Computed values

Si$_2$H$_2$Cl$_4$ in P2$_1$/c by HSE06+D3 => mean distance from the Si site to its first shell of neighbours 1.474 Å
Si$_7$Ge$_5$ in Cm by r2SCAN => mean distance from the Si site to its first shell of neighbours 2.709 Å
Si$_7$C in Pm by r2SCAN => mean distance from the Si site to its first shell of neighbours 2.257 Å
ZnSi$_2$O$_5$ in C2/c by r2SCAN => mean distance from the Si site to its first shell of neighbours 1.721 Å